Rh2Pt4In7Sn [Pm, no. 6] by r2SCAN → shortest Rh nearest-neighbour distance 2.721 Å, longest Rh bond length in the first coordination shell 2.782 Å
CrRu2Rh6 [C2/m, no. 12] by r2SCAN → shortest Rh nearest-neighbour distance 2.583 Å, longest Rh bond length in the first coordination shell 2.849 Å